{"formula": "NbV2W", "sg": "P4/mmm", "xc": "r2SCAN", "computed bandgap [eV]": 0.00}
{"formula": "hexagonal AlGaTi6", "sg": "P-6m2, no. 187", "xc": "r2SCAN", "plasma frequency ω_p [eV]": 1.47, "rms Fermi velocity ⟨v_F²⟩^(1/2) [×10⁵ m/s]": 2.02, "λ × ρ_0 [×10⁻¹⁶ Ω m²]": 51.1, "lowest Drude plasma frequency [eV]": 1.29, "largest principal plasma frequency [eV]": 1.77, "best-axis ρλ [×10⁻¹⁶ Ω m²]": 36.0}
{"formula": "hexagonal FeP2Ti6", "sg": "P-62m, no. 189", "xc": "r2SCAN", "remark": "With all its spins parallel, the crystal lies 2.4 meV per spin above this order in r2SCAN, which is far more than in the model. So its spins don't follow the model, and none of these values can be relied on", "average spin moment per Fe atom including induced moments [Bohr magnetons]": 0.40}
{"formula": "monoclinic GdI6KRb2", "sg": "C2, no. 5", "xc": "r²SCAN+rVV10", "average Bader volume of Rb [Å^3]": 30.2, "average Bader volume of K [Å^3]": 23.1, "average Bader volume of Gd [Å^3]": 18.5, "average Bader volume of I [Å^3]": 57.7}
{"formula": "SrIrIn2Ga2", "sg": "Pmma", "xc": "r2SCAN", "computed bandgap [eV]": 0.00}
{"formula": "MnRh2Pt", "sg": "P4/mmm", "xc": "r2SCAN", "Mn 3d electron count per atom (filled states)": 5.5, "mean energy of the filled manganese 3d states measured from the Fermi level [eV]": -2.82, "Rh 4d electron count per atom (filled states)": 8.3, "mean energy of the filled rhodium 4d states measured from the Fermi level [eV]": -2.65, "Pt 5d electron count per atom (filled states)": 8.9, "mean energy of the filled platinum 5d states measured from the Fermi level [eV]": -3.80}
{"formula": "Ba2CaAl2Ge2", "sg": "Immm", "xc": "r2SCAN", "plasma frequency ω_p [eV]": 2.10, "rms Fermi velocity ⟨v_F²⟩^(1/2) [×10⁵ m/s]": 4.14, "λ × ρ_0 [×10⁻¹⁶ Ω m²]": 47.4, "lowest Drude plasma frequency [eV]": 0.67, "largest principal plasma frequency [eV]": 2.89, "best-axis ρλ [×10⁻¹⁶ Ω m²]": 25.4}
{"formula": "monoclinic Br8Ca2CdSr", "sg": "P2/m, no. 10", "xc": "r²SCAN+rVV10", "m*_DOS (electrons) [m0]": 0.55, "effective density of states for electrons at T = 300 K [cm^-3]": 1e+19, "energy of the next conduction band above the lowest one [eV]": 1.45, "m_h* [m0]": 4.8, "valence-band density-of-states effective mass [m0]": 5.8, "VB effective density of states at 300 K [cm^-3]": 3.5e+20}
{"formula": "orthorhombic CaGe2Ir", "sg": "Cmcm, no. 63", "xc": "r2SCAN", "imaginary part of the dielectric constant due to interband transitions at 0.5 eV": 38, "imaginary part of the dielectric constant due to interband transitions at 0.75 eV": 23, "imaginary part of the dielectric constant due to interband transitions at 1 eV": 26, "imaginary part of the dielectric constant due to interband transitions at 1.25 eV": 21, "imaginary part of the dielectric constant due to interband transitions at 1.5 eV": 14, "imaginary part of the dielectric constant due to interband transitions at 2 eV": 12}
{"formula": "orthorhombic Cu3Ni", "sg": "Pnma, no. 62", "xc": "r2SCAN", "reflectance at 450 nm [%]": 61, "reflectance at 550 nm [%]": 66, "reflectance at 633 nm [%]": 68, "reflectance at 650 nm [%]": 68}
{"formula": "Nb5Pt", "sg": "Cmmm", "xc": "r2SCAN", "imaginary part of the dielectric constant due to interband transitions at 3 eV": 17, "imaginary part of the dielectric constant due to interband transitions at 5 eV": 14}
{"formula": "RbCuPdSe5", "sg": "P21/m", "xc": "r²SCAN+SOC", "spin splitting of the valence band [meV]": 0.00, "valence-band spin-splitting strength α_v [eV Å]": 0.00, "spin splitting Δ_CB [meV]": 0.00, "conduction-band spin-splitting coefficient α [eV Å]": 0.00}
{"formula": "orthorhombic PdPt4V3", "sg": "Pmmm, no. 47", "xc": "r2SCAN", "average Bader volume of V [Å^3]": 9.7, "average Bader volume of Pd [Å^3]": 14.7, "average Bader volume of Pt [Å^3]": 18.1}
{"formula": "triclinic Br8CsLi2Os", "sg": "P-1, no. 2", "xc": "r²SCAN+rVV10", "cell volume per atom [Å3/atom]": 29.4}
{"formula": "orthorhombic LiNaPu2Se4", "sg": "Cmcm, no. 63", "xc": "r²SCAN+rVV10", "average Bader charge of Na [e]": 0.89, "average Bader charge of Li [e]": 0.87, "average Bader charge of Pu [e]": 1.72, "average Bader charge of Se [e]": -1.30}
{"formula": "CoV3O8", "sg": "P1", "xc": "r²SCAN+U", "Weiss temperature θ_W [K]": -19}